[PBE+D3(BJ)] AsBiSe₂Te, 2D sheet, double layer, interlayer rotation 180°, Te at the Se top site: a-axis lattice constant = 4.017 Å, average nearest-neighbor distance = 2.832 Å, height difference Δz between the highest and lowest atoms = 17.34 Å, vertical separation of the two layer centers = 10.49 Å